Simulation summary

reaction Ru(acac)3* → Ru(CH3C(O)CHC(CH2)O)(acac)2* + H* on Ru(0001) precovered with 1.3 acac per nm², 1.59 nm² cell, acac: acetylacetonate | RPBE//rev-vdW-DF2 | ΔE_a,app (covered − clean), with gas-phase reference states: 1.13 eV